DFT results

r²SCAN predicts that Ru5Pt3 [C2/m, monoclinic] has a mean distance from Pt to its 12 nearest neighbours of 2.720 Å.
GGA-PBEsol gives Co2IrPtAl12 [Pm, monoclinic] a mean distance from Pt to its 12 nearest neighbours of 2.712 Å and a mean distance from Ir to its 12 nearest neighbours of 2.689 Å.
GGA-PBEsol predicts that Ti7PtAg4 [C2/m, monoclinic] has a mean distance from Pt to its 12 nearest neighbours of 2.819 Å and a mean distance from Ti to its 12 nearest neighbours of 2.844 Å.